DFT results

Si vacancy near the a-SiO2/a-InGaZnO4 heterojunction, 1.8 Å from interface 1 on the amorphous SiO2 side by r2SCAN (remark: one site in one model; a metastable level in HSE06; the defect moves or rebonds away from this site; includes a wider rearrangement of the stack; an unsure charge correction; the same calculation in HSE06 missed its lab check) -> transition level above valence band of amorphous InGaZnO4 (-3/-4) 0.34 eV